Simulation summary

L21 AlCo2Mn by r²SCAN+rVV10 → average volume per atom 11 A^3/atom
ordered Ga0.75Al0.25As0.25Sb0.75 (#156), uniaxial strain ∥ [11-20]: -2% by PBEsol (remark: without LO-TO splitting) → highest-frequency Γ mode without LO–TO splitting 328 1/cm
HgMgC4N4S4 (I-4) by vdW-DF3-opt1 (remark: doubtful: it relaxed to a cell whose proportions differ from the given one's by over 8%) → formation energy from the elements -0.1 eV/atom
Ru9MoTi2 (#164) by HSE06 → theoretical energy gap 0.0 eV
AlCdAsS (#160) by LDA → C13 45.60 GPa, C33 131.9 GPa, C44 25.54 GPa, ν_VRH 0.319, longitudinal wave velocity of the polycrystalline aggregate 4.998 km/s, transverse wave speed cT in a polycrystalline solid 2.579 km/s
SnCu4Au (#216) by r²SCAN → crystallographic density Dx 11.17 g cm⁻³, mean NN distance 2.604 Å, lattice parameter a 6.972 Å, average distance from the Au site to its 16 nearest neighbors 2.922 Å
Bi2Ca2Ba (#164) by PET-OMAD-S (machine-learned potential) → formation energy from the elements -0.9 eV/atom
Cd4CsAs3 (#123) by TPSS (remark: doubtful: it includes the strain energy of another functional's geometry) → formation energy from the elements -0.2 eV/atom